{"formula": "ordered SrSe0.25S0.75", "sg": "Pm-3m", "xc": "DFT-PBE", "polycrystalline longitudinal sound velocity [km s⁻¹]": 4.811, "polycrystalline shear wave velocity [km s⁻¹]": 2.855, "Debye temperature from elastic constants [K]": 307.4}